Simulation summary

Q: What does r²SCAN on HSE06 geometries give for F on O's site in rutile TiO2 in P42/mnm (charge 0, spin 1/2, about Cs symmetry, nucleus: Ti with 6 O at 1.91 to 2.03 Å, 3.54 Å from the atom with the most spin) (remark: not checked against measurements)?
A: The quadrupole coupling constant eQV_zz/h for titanium-47 is -15.1 MHz.